First-principles data

Crystal; Symmetry; Case; Theory; Formation energy E_f [eV]
tetragonal Ge3Ir4ScSr2; No. 115; neutral Ir self-interstitial, pure-element reservoirs, 30-atom supercell; r2SCAN; 1.63